HSE06 on r2SCAN geometries run on amorphous Ga-Zn oxide (Ga:Zn = 5:1), Ga atom (bonded to 4 O; to 5 O without the defect; 2.84 Å from the defect) at an O vacancy (charge +2; the missing O was bonded to 3 Ga; nearest metals Ga at 2.3 Å, Ga at 2.3 Å, Ga at 2.6 Å, Ga at 2.8 Å and Ga at 3.5 Å) (remark: such values missed their lab check; a learned potential made the glass) finished: gallium-71 quadrupolar coupling C_Q = 18.6 MHz
ωB97X-D3(BJ) run on gaseous ReO(OH), name: hydroxooxorhenium finished: Hirshfeld charge on Re = 0.38 e, q_Hirshfeld(terminal O on central Re) = -0.29 e, Hirshfeld partial charge of the OH fragment = -0.09 e, Hirshfeld Nα − Nβ for the Re atom = 1.97, Hirshfeld spin density on the terminal O of the central Re atom = -0.02, unpaired spin population on the hydroxyl ligand from Hirshfeld analysis = 0.05
LAK with a full core hole on r2SCAN geometries run on amorphous In-Ga-Zn oxide (In:Ga:Zn = 2:2:1), O atom (neighbours Zn at 1.89 Å (which has 4 O), In at 2.05 Å (5 O), In at 2.07 Å (6 O)), defect-free, quenched sample 2, 1 eV broadening, energy scale calibrated to ZnO's measured peak (remark: such values missed their lab check; a learned potential made the glass) finished: O K-edge XANES onset energy at σ = 0.25 Mb = 531.04 eV, normalized first moment of the O K-edge XAS spectrum over 528–548 eV = 538.52 eV, X-ray absorption peak energy Ep (O K edge, 1st of 5 peaks) = 532.2 eV, energy position of oxygen K-edge XANES peak 2 of 5 = 534.7 eV, energy of the 3rd of 5 absorption maxima at the oxygen K edge = 536.8 eV, E_peak (O K-edge XAS, peak 4 of 5) = 538.3 eV
HISS run on V_O near the m-HfO₂(001)/a-SiO₂ interface, 3.4 Å into the monoclinic HfO2 from interface 1, at a site bonded to 3 Hf (remark: one site in one model; a metastable level in HSE06; the same calculation in HSE06 missed its lab check) finished: 0/-1 transition energy with respect to the valence-band top of monoclinic HfO₂ = 6.18 eV, -1/-2 transition energy with respect to the valence-band top of monoclinic HfO₂ = 5.93 eV
rev-vdW-DF2 run on SiH₃ adsorbed on the Si-precovered (12.8 nm⁻²), Co/Si-terminated (100) surface of CoSi, 1.17 nm² cell (remark: this method missed its lab check on clean surfaces) finished: reaction energy of formation from gaseous SiH₄ and gaseous H₂ = -0.51 eV, change in adsorbate binding energy from the clean surface (positive = weakened, negative = strengthened) = 0.70 eV
ωB97M-V//ωB97X-D3(BJ) run on gaseous SbH2(vinyl), name: dihydrido(vinyl)antimony (remark: the ion is at best metastable) finished: Sb 5p AO contribution to the excess-electron MO (optimized anion) = 49 %, H 1s AO contribution to the excess-electron MO (optimized anion) = 30 %, C 2p AO contribution to the excess-electron MO (optimized anion) = 5 %, excess-electron MO fraction outside the free atoms' occupied AO shells (optimized anion) = 10 %, RMS radius of the excess-electron orbital in the relaxed anion = 2.3 angstrom
RPBE//rev-vdW-DF2 run on reaction AlCpCl2* → AlCl2* + (Cp)* on Al-terminated γ-TiAl(110) finished: reaction barrier measured from the adsorbed reactant = 0.40 eV, transition-state energy referenced to the vapor-phase reactant = -0.42 eV
r2SCAN+rVV10 run on amorphous SiO2 with 4.1 OH per nm², gain peak (mostly the C-C stretch of CH3 bonded to C) in the infrared difference spectrum (after less before, reacting groups only, field normal to the surface, 20 cm-1 line width) of the step O-H* + Hf(NEtMe)4 → O-Hf(NEtMe)3* + HNEtMe, 1.5 nm² cell (remark: such values missed their lab check in r2SCAN+rVV10; one small patch, and a learned potential made the glass; the product may have lower forms) finished: harmonic frequency ω = 1044 1/cm
rev-vdW-DF2 run on PhEt adsorbed on Ru(10-11), PhEt: ethylbenzene finished: ΔE_ZPE,ads = -0.11 eV, net Bader charge of the adsorbate = -0.54 e, work function shift on adsorption at 1 adsorbate per 0.93 nm² = -1.16 eV, highest unscaled harmonic adsorbate frequency ω_max = 3062 1/cm
scalar-relativistic r2SCAN run on neutral Na atom interacting with a neutral Te atom in vacuum, lowest electronic state found, relative to the separate atoms (remark: not checked against measurements) finished: interaction energy at a separation of 0.25 Å = 6288.2 eV, interaction energy at a separation of 0.3 Å = 4173.4 eV, interaction energy at a separation of 0.35 Å = 2913.2 eV, interaction energy at a separation of 0.45 Å = 1495.7 eV, interaction energy at a separation of 0.5 Å = 1101.8 eV, interaction energy at a separation of 0.6 Å = 638.1 eV
r2SCAN+rVV10//rev-vdW-DF2 run on the reaction Ta(CH3)Cl4* + H* → TaCl4* + CH4* on Al-terminated Al3Ta(110) (remark: the same calculation in rev-vdW-DF2 missed its lab check; a lower minimum lies just before the saddle) finished: E_act vs. separately adsorbed reactants = 0.52 eV
DFT-PBEsol run on CuAu-I ordered In₀.₅Ga₀.₅As [P4̄m2], diffusion of interstitial Hf, an ordered alloy, path: the lowest for long-range travel within one plane, charge +2 (remark: a rival form or path lies close; not checked against measurements) finished: minimum eigenvalue of ΔPij = Pij(saddle) − ⟨Pij(ground state)⟩, averaged over orientations, P being the elastic dipole tensor (positive for expansion) = -7.4 eV, ΔP2 (ΔP1 ≤ ΔP2 ≤ ΔP3), principal values of the saddle-point elastic dipole minus the orientation-averaged ground-state dipole, positive = expansive = -5.2 eV, largest eigenvalue of ΔPij = Pij(saddle) − ⟨Pij(ground state)⟩ averaged over orientations (positive for lattice expansion) = -0.9 eV
rev-vdW-DF2 run on 3-atom Cu cluster on β-Si3N4(0001) with 6.0 Si-H and 6.0 NH per nm², unreacted with the surface (remark: the same calculation in r2SCAN+rVV10 missed its lab check; rests on an intact structure that is metastable against reacting with the surface; the flat form may be barely stable, or a saddle) finished: energy of the heaped or upright form less the flat-lying form = -0.28 eV
DFT-PBEsol run on clean Si(111)-2×2 with adatoms, band of the antisymmetric P-H stretch of PH2 bonded to Si (one mode per cell) at the reacting site after the step PH3(g) → PH2* + H* (at an adatom and the nearest rest atom (bare Si and bare Si)), 1.5 nm² cell (remark: not checked against measurements; the product may have lower forms) finished: IR intensity per cell with the field normal to the surface = 0.0 km/mol
CCSD(T)//ωB97X-D3(BJ) run on the gas-phase dissociation InH2I → InHI + H (remark: not checked against measurements) finished: bond dissociation energy at 0 K = 2.89 eV
DFT-r2SCAN run on polar orthorhombic hafnia [Pca2₁], diffusion of interstitial Co, path: the lowest for long-range travel along one line, charge +3 (remark: a change of spin could lower the barrier; the supercell may bias an open shell's anisotropy; a doubtful electronic state; not checked against measurements) finished: Em(ΔV/V0 = -1.5%, hydrostatic strain) = 2.843 eV, Em(ΔV/V0 = +1.5%, hydrostatic strain) = 2.900 eV, Em at -2% biaxial (001) in-plane strain = 2.722 eV, Em at +2% biaxial (001) in-plane strain = 3.051 eV, Em under [100] uniaxial stress at -1% strain = 2.816 eV, Em under [100] uniaxial stress at +1% strain = 2.946 eV